Crystal & System & Method & Result \\
\hline
gas-phase reaction YH3 + NH3 → YH2(NH2) + H2 & - & PBE0-D3(BJ) & imaginary frequency of the transition state (absolute value) 1076 cm^-1; d_TS(N-H), breaking bond 1.388 Å; d_TS(Y-H), breaking bond 2.167 Å; d‡(H···H), forming bond 1.014 Å; interatomic distance between yttrium and nitrogen in the transition state, for the bond that forms 2.234 Å \\
the gas-phase reaction Bi(OtBu)3 + NH3 → Bi(NH2)(OtBu)2 + tBuOH & - & PBE0-D3(BJ) & imaginary frequency of the transition state (absolute value) 336 cm^-1; d_TS(N-H), breaking bond 1.419 Å; d_TS(Bi-O), breaking bond 2.351 Å; interatomic distance between oxygen and hydrogen in the transition state, for the bond that forms 1.091 Å; interatomic distance between bismuth and nitrogen in the transition state, for the bond that forms 2.330 Å \\
gas-phase reaction Mg(OtBu)2 + NH3 → Mg(NH2)(OtBu) + tBuOH & - & PBE0-D3(BJ) & imaginary frequency of the transition state (absolute value) 529 cm^-1; d_TS(N-H), breaking bond 1.467 Å; d_TS(Mg-O), breaking bond 1.975 Å; interatomic distance between oxygen and hydrogen in the transition state, for the bond that forms 1.108 Å; interatomic distance between magnesium and nitrogen in the transition state, for the bond that forms 2.016 Å \\
gas-phase reaction Co(iPr-amd)2 + H2 → CoH(iPr-amd) + HiPr-amd & iPr-amd: N,N'-diisopropylacetamidinato & PBE0-D3(BJ) & imaginary frequency of the transition state (absolute value) 659 cm^-1; transition-state H-H bond length (bond being broken) 0.937 Å; d_TS(Co-N), breaking bond 2.691 Å; interatomic distance between nitrogen and hydrogen in the transition state, for the bond that forms 1.471 Å; interatomic distance between cobalt and hydrogen in the transition state, for the bond that forms 1.766 Å \\
gas-phase reaction SeBr2 + NH3 → SeBr(NH2) + HBr & - & PBE0-D3(BJ) & imaginary frequency of the transition state (absolute value) 458 cm^-1; d_TS(N-H), breaking bond 1.398 Å; d_TS(Se-Br), breaking bond 3.246 Å; interatomic distance between bromine and hydrogen in the transition state, for the bond that forms 1.605 Å; interatomic distance between selenium and nitrogen in the transition state, for the bond that forms 1.867 Å \\
gas-phase reaction In(iBu)3 → InH(iBu)2 + Me2C=CH2 & - & PBE0-D3(BJ) & imaginary frequency of the transition state (absolute value) 806 cm^-1; d_TS(C-H), breaking bond 1.683 Å; d_TS(In-C), breaking bond 2.366 Å; interatomic distance between indium and hydrogen in the transition state, for the bond that forms 1.869 Å \\
gas-phase reaction SiF3(NHEt) → SiF3(NH2) + C2H4 & - & PBE0-D3(BJ) & imaginary frequency of the transition state (absolute value) 2044 cm^-1; d_TS(C-H), breaking bond 1.357 Å; d_TS(N-C), breaking bond 2.064 Å; interatomic distance between nitrogen and hydrogen in the transition state, for the bond that forms 1.400 Å \\
the gas-phase reaction Mo(iPrCp)2H2 + NH3 → Mo(iPrCp)2H(NH2) + H2 & - & PBE0-D3(BJ) & imaginary frequency of the transition state (absolute value) 444 cm^-1; d_TS(N-H), breaking bond 1.708 Å; d_TS(Mo-H), breaking bond 1.906 Å; d‡(H···H), forming bond 0.848 Å; interatomic distance between molybdenum and nitrogen in the transition state, for the bond that forms 2.141 Å \\
gas-phase reaction InH2(NMe2) → InH + HNMe2 & - & PBE0-D3(BJ) & imaginary frequency of the transition state (absolute value) 1215 cm^-1; d_TS(In-H), breaking bond 1.771 Å; d_TS(In-N), breaking bond 2.222 Å; interatomic distance between nitrogen and hydrogen in the transition state, for the bond that forms 1.683 Å \\
gas-phase reaction SnH3(CF3) → SnH2 + CHF3 & - & PBE0-D3(BJ) & imaginary frequency of the transition state (absolute value) 1038 cm^-1; d_TS(Sn-H), breaking bond 1.721 Å; d_TS(Sn-C), breaking bond 2.614 Å; interatomic distance between carbon and hydrogen in the transition state, for the bond that forms 1.717 Å \\
gas-phase reaction TiCl3(O2CH) → TiHCl3 + CO2 & - & PBE0-D3(BJ) & imaginary frequency of the transition state (absolute value) 313 cm^-1; d_TS(C-H), breaking bond 1.782 Å; d_TS(Ti-O), breaking bond 2.181 Å; interatomic distance between titanium and hydrogen in the transition state, for the bond that forms 1.723 Å \\
gas-phase reaction Nb(NtBu)(OtBu)3 → Nb(NtBu)(OH)(OtBu)2 + Me2C=CH2 & - & PBE0-D3(BJ) & imaginary frequency of the transition state (absolute value) 1110 cm^-1; d_TS(C-H), breaking bond 1.206 Å; d_TS(O-C), breaking bond 2.303 Å; interatomic distance between oxygen and hydrogen in the transition state, for the bond that forms 1.522 Å \\
gas-phase reaction GaH2(NHtBu) → GaH2(NH2) + Me2C=CH2 & - & PBE0-D3(BJ) & imaginary frequency of the transition state (absolute value) 1358 cm^-1; d_TS(C-H), breaking bond 1.655 Å; d_TS(N-C), breaking bond 1.593 Å; interatomic distance between nitrogen and hydrogen in the transition state, for the bond that forms 1.164 Å \\
gas-phase reaction TaF5 + H2 → TaHF4 + HF & - & PBE0-D3(BJ) & imaginary frequency of the transition state (absolute value) 693 cm^-1; transition-state H-H bond length (bond being broken) 1.087 Å; d_TS(Ta-F), breaking bond 2.165 Å; interatomic distance between fluorine and hydrogen in the transition state, for the bond that forms 1.108 Å; interatomic distance between tantalum and hydrogen in the transition state, for the bond that forms 1.907 Å \\
the gas-phase reaction Ba(NEt2)2 → BaH(NEt2) + EtN=CHMe & - & PBE0-D3(BJ) & imaginary frequency of the transition state (absolute value) 125 cm^-1; d_TS(C-H), breaking bond 2.635 Å; d_TS(Ba-N), breaking bond 2.752 Å; interatomic distance between barium and hydrogen in the transition state, for the bond that forms 2.344 Å \\